Calculated properties

r2SCAN+rVV10 predicts that K6OTe2 (space group P-3m1) has an electrons per atom (filled shells, Te 5p) of 5.3 and a band centre from the valence band top (filled shells, Te 5p) of -0.85 eV.
r²SCAN predicts that LaScPd2Ge2 (space group P-3m1) has a shear modulus of 51.7 GPa, a Young's modulus of 134 GPa, a Poisson ratio of 0.29, a density of 7.52 g/cm³, a hydrostatic bulk modulus of 105 GPa and a universal anisotropy index of 0.57.